YPd₅Sn (space group P4/mmm, tetragonal), neutral Pd monovacancy (12-fold site), cell size N_atoms = 28 by r²SCAN+SOC => D(E) averaged from about 0.4 eV below to about 0.4 eV above EF 0.211 states/eV per atom